First-principles data

A sulfur substitutional on oxygen (2-fold site) in Sc2V2O7 (space group C2/m) (doped with 14.3% sulfur) was studied in r2SCAN, where its total spin moment m_s of the cell equals 2 Bohr magnetons and its maximum atom-resolved spin moment equals 0.835 Bohr magnetons.